{"formula": "FeSi2", "sg": "P4/mmm", "case": "Ru substituting for Si, 1 in 16", "xc": "MACE-MPA-0 (machine-learned potential)", "ΔE_sub [eV]": 0.6}